HfIrRhSn (I-4m2), Fe substituting for Ir, 20% Fe | DFT (LDA) (remark: doubtful: the average over energy may be far from the value at the Fermi level itself, and can even change the other way) | electronic DOS in a window of about ±0.4 eV centered on the Fermi energy: 0.434 states/eV per atom
AlIr<sub>2</sub>W (P4/mmm), (110) slab, 4.0 Å thick film | DFT-HSE06 | calculated bandgap energy: 0.00 eV
RhLaSi<sub>2</sub> (P2<sub>1</sub>/m), (010) slab, 8.2 Å thick film | HSEsol+SOC | vacuum work function: 3.72 eV
SnZr<sub>6</sub>GeSi<sub>2</sub> (Amm2) | DFT (LDA) (remark: doubtful: it includes the strain energy of another functional's geometry) | Zr<sub>3</sub>GeSi–Zr<sub>3</sub>SnSi mixing energy (Cmmm endmembers as reference): 5.327 meV atom⁻¹
RhYSb (F-43m) | AM05 (remark: doubtful: it includes the strain energy of another functional's geometry) | ΔE<sub>f</sub>: -0.92 eV/atom
Al<sub>2</sub>Ru<sub>3</sub>Ti (P4/mmm), point defect Al<sub>Ru</sub><sup>0</sup> (next to 8 Al), cell size N<sub>atoms</sub> = 24 | DFT-r2SCAN | average outward displacement of the defect's nearest neighbors: 0.118 Å | largest host-atom relaxation distance: 0.145 Å
RhLaGe<sub>2</sub> (Cmcm), (001) slab, 4.3 Å thick film | DFT-PBEsol | surface energy per unit area: 1.26 J/m2
coloradoite (mercury(II) telluride), point defect Sb<sub>Hg</sub>, site fraction 1/16 | DFT (LDA) (remark: doubtful: it includes the strain energy of another functional's geometry) | ΔE<sub>sub</sub>: 1.49 eV
CuNiCo (P4/nmm), (100) slab, 4.9 Å thick film | DFT (LDA) (remark: doubtful: it includes the strain energy of another functional's geometry) | surface energy per unit area: 3.17 J/m2
aluminium arsenide, point defect Fe<sub>Al</sub>, site fraction 1/27 | PBEsol+SOC | calculated highest occupied to lowest unoccupied eigenvalue gap: 0.024 eV
AcCsSSe (R3m), (11-20) slab, 4.5 Å thick film | DFT-HSE06 | calculated minimum direct band gap: 3.194 eV
Ru<sub>2</sub>CaSiP (Fmm2) | DFT-PBEsol | mean atomic volume: 16.0 A^3/atom
yttrium hypocarbide (P-3m1), (11-20) slab, 3.5 Å thick film | r²SCAN+SOC (remark: doubtful: it includes the strain energy of another functional's geometry) | surface energy per unit area: 1.04 J/m2
AuCoSr<sub>2</sub>N (P4/mmm), point defect Ag<sub>Au</sub>, site fraction 1/6 | DFT-r2SCAN | lattice constant a: 5.403 Å | cell parameter along the c axis: 3.526 Å | average of the 14 shortest interatomic distances from the doping site: 3.446 Å | per-atom volume change ΔV/V<sub>0</sub>: 0.237 %
cubic caesium manganese chloride, point defect H<sub>i</sub><sup>0</sup>, cell size N<sub>atoms</sub> = 30 | DFT-r2SCAN | net spin magnetisation per cell: 1 μ_B | highest spin moment of any atom: 4.515 μ_B
K2HgSeTe (P21/m) | DFT-PBEsol | ΔE<sub>f</sub>: -0.77 eV/atom
BiZr<sub>2</sub>O<sub>2</sub> (I4/mmm), (101) slab, 7.1 Å thick film | rMS-RPBEl (remark: doubtful: it includes the strain energy of another functional's geometry) | surface energy per unit area: 0.94 J/m2
MgCaP<sub>2</sub>Se<sub>6</sub> (R3), 2D form, 4-layer-thick film | HSE06+D3 | CBM depth below vacuum: 3.71 eV
Ti4Rh5Al (P4/mmm), (101) surface, 5.7 Å film | DFT-r2SCAN | mean distance to the closest neighbouring atom: 2.485 Å | z<sub>max</sub> − z<sub>min</sub> of the slab's atomic positions: 5.178 Å | smallest interatomic separation: 2.428 Å
CoAl (P3m1), (11-20) surface, 8.0 Å film | r²SCAN+rVV10 | total magnetic moment per atom: 0.71 μB per atom
Zn<sub>6</sub>NiIrBa<sub>2</sub> (R-3m) | DFT-HSE06 | calculated bandgap energy: 0.00 eV
Mg3HfZr2Ni3 (Amm2) | DFT-r2SCAN | electronic DOS in a window of about ±0.4 eV centered on the Fermi energy: 0.794 states/eV per atom | MgZrNi–MgHfNi mixing energy (P-62m endmembers as reference): 0.075 meV atom⁻¹
Ga<sub>4</sub>Pd<sub>6</sub>Y (P-6m2), point defect Zn<sub>Ga</sub> (9-fold site), site fraction 1/12 | DFT-HSE06 (remark: doubtful: it includes the strain energy of another functional's geometry) | ΔE<sub>sub</sub>: 0.69 eV
TiZr<sub>2</sub>S<sub>4</sub>Se<sub>2</sub> (Cm) | r²SCAN-L | hole effective mass (harmonic mean over directions): 0.445 m0
HfTa3WC5 (I4mm) | DFT-PBEsol | bulk modulus B: 332 GPa
PtLa<sub>2</sub>As (Cmcm) | DFT-r2SCAN | mean atomic volume: 27.6 A^3/atom
Zn<sub>4</sub>Mg<sub>4</sub>Ba<sub>3</sub> (I-42m), point defect v<sub>Zn</sub><sup>0</sup>, 33-atom supercell, referenced to the pure elements | DFT-HSE06 (remark: doubtful: it includes the strain energy of another functional's geometry) | formation enthalpy: 0.33 eV
Ni<sub>6</sub>SiS<sub>2</sub> (I4mm), (100) slab, 6.9 Å thick film | DFT-r2SCAN | surface energy per unit area: 1.28 J/m2
AgBaSbSe<sub>3</sub> (P2<sub>1</sub>/m), (010) slab, 6.3 Å thick film | HISS+SOC | VBM depth below vacuum: 4.96 eV
HZn<sub>2</sub>BO<sub>4</sub> (P2<sub>1</sub>) | MACE-MPA-0 (machine-learned potential) | bulk modulus B: 28 GPa
Lu<sub>2</sub>MgGe<sub>2</sub> (P4/mbm), (100) slab, 10.6 Å thick film | PET-OMAD-S (machine-learned potential) | surface energy per unit area: 1.33 J/m2
MgBa<sub>2</sub>F<sub>6</sub> (I4/mmm), (100) slab, 6.0 Å thick film | optPBE-vdW | CBM depth below vacuum: 2.28 eV